First-principles data

An O atom (bonded to 4 Zn at 1.89 to 2.08 Å) in amorphous In-Zn oxide (In:Zn = 1:3) (defect-free, quenched sample 2) was studied in r2SCAN with semicore states (remark: such values missed their lab check; a learned potential made the glass), where its quadrupole coupling C_Q of ¹⁷O equals -1.86 MHz.
Within HSE06, Sc on Si's site in α-quartz SiO2 [P3221] (net spin 2 μB at charge +1 and 1 μB at charge 0, in a metastable form at charge +1) (remark: the same atoms are lower as another defect; such values missed their lab check) is found to have an effective phonon energy (charge +1, along the +1/0 configuration coordinate) of 42 meV, a relaxation energy (charge 0, from the geometry of charge +1) of 1.20 eV, a Huang Rhys factor (charge 0, from the geometry of charge +1) of 19, an effective phonon energy (charge 0, along the +1/0 configuration coordinate) of 53 meV and an emission width at 0 K (electron capture at charge +1) of 0.59 eV.
Within HSE06 on r2SCAN geometries, an O atom (bonded to 1 In, 2 Ga and 1 Zn at 1.83 to 2.28 Å) in amorphous InGaZnO4 (cooled at 3 K/ps) (defect-free, quenched sample 5) (remark: such values missed their lab check; a learned potential made the glass) is found to have a quadrupole coupling C_Q of ¹⁷O of -4.07 MHz.
Within RPBE//rev-vdW-DF2, dissociation of adsorbed N<sub>2</sub> into 2 adsorbed N atoms on Co(0001) (remark: not checked against measurements) is found to have a reaction energy (each species adsorbed separately) of 0.18 eV.
Within PBE0-D3(BJ)//ωB97X-D3(BJ), the unimolecular gas-phase decomposition of MoBr<sub>2</sub>(CO)<sub>4</sub> to MoBr<sub>2</sub>(CO)<sub>3</sub> + CO (remark: not checked against measurements; a ground state's spin is unsure) is found to have a bond dissociation energy at 0 K of 1.14 eV.
Ti_Se defect in a free-standing 2H-WSe<sub>2</sub> monolayer was studied in rev-vdW-DF2 (remark: a lower bound, as the guest's own compounds aren't counted; not checked against measurements), where its formation energy when neutral (W-rich, with Ti from hcp Ti) equals 2.02 eV and its formation energy when neutral (Se-rich, with Ti from hcp Ti) equals 2.76 eV.
the gas-phase DI channel e⁻ + COBr → 2e⁻ + CO⁺ + Br was studied in r2SCAN-D4//ωB97X-D3(BJ) (remark: not checked against measurements), where its thermochemical threshold energy at 0 K equals 14.17 eV.
an adatom of Se on the Se face on free-standing monolayer MoSSe (Janus 2H) was studied in rev-vdW-DF2 (remark: not checked against measurements), where its binding energy of the free neutral atom to the sheet (positive if bound) equals 1.48 eV.